First-principles data

Within transition-state theory on ωB97M-V//r2SCAN+rVV10, the reaction O-H* + Ru(EtCp)2 → O-Ru(EtCp)* + EtCpH (Ru(EtCp)2 = bis(ethylcyclopentadienyl)ruthenium) at a full inhibitor layer of methanesulfonic acid (bound by MeSO3H + OH* → CH3SO3* + H2O; 3.4 per nm²), less one molecule per cell, on amorphous SiO2 with 4.1 OH per nm² (1.45 nm² cell, gas at 10 Pa) (remark: not checked against measurements; from a constrained structure, not a true saddle; one patch of a glass that a learned potential made; the slab has a lower form; with estimated vibrations) is found to have an E_a(from adsorbed state, 250 °C) in the Arrhenius rate law of 3.18 eV, a log10 of the rate constant from the adsorbed state in s⁻¹ at 250 °C of -19.5, a base-10 logarithm of the reverse rate coefficient in s⁻¹ at 250 °C of 3.5 and a log10 of the reactive sticking probability at 250 °C of -29.5.